DFT results

Y₂CuZn in P4/mmm by r²SCAN -> shortest Y–Cu bond length 3.01 Å, shortest Y–Zn bond length 3.07 Å
C10H10N2S6Zn in C2/c by r²SCAN+rVV10 -> shortest H–C bond length 1.08 Å, shortest N–C bond length 1.34 Å, shortest N–Zn bond length 2.05 Å, S–S nearest-neighbor distance 2.05 Å